Computed values

Compound; Space group; System; Functional; Remark; Result; measured
ordered In₀.₅Ga₀.₅AlO₃; R3̄, #148; In-site Cd, substitution level 1/4; DD-PBE0; -; "computed widest gap near the Fermi level 4.427 eV; computed gap between filled and empty levels 0.000 eV; net spin moment of the cell 1 μB; largest spin moment on one atom 0.131 μB"; -
Cl₂FRb; P4/mmm, #123; (110) slab, 8.4 Å thick layer; hybrid DFT (HSE06); -; computed band gap 4.3 eV; -
Ti3Pt2Ga; P4/mmm; neutral Ga vacancy, 24-atom cell, from the pure elements; DFT-PBEsol; -; formation energy 2.9 eV; -
TaB; Cmcm; (100) surface, 6.5 Å film; BEEF-vdW; -; work function 4.5 eV; TaB (Cmcm): work function = 2.89 eV
gallium orthoniobate; Pnc2, #30; (010) slab, 9.3 Å thick layer; DFT-PBEsol; -; ionization potential 8.7 eV; -
Au3O4; P21/c; Pt substituting for Au (site 2 of 2), 1 in 12; DFT-PBEsol; -; density of states within about 0.4 eV of the Fermi level 0.354 states/eV per atom; -
SnGeSi4; Pm; P substituting for Si (site 4 of 8), 1 in 16; DFT (r2SCAN); -; computed gap between filled and empty levels 0.000 eV; -
SrYAu2Zn2; P-3m1; -; vdW-DF2; doubtful: it includes the strain energy of another functional's geometry; formation energy -0.7 eV/atom; -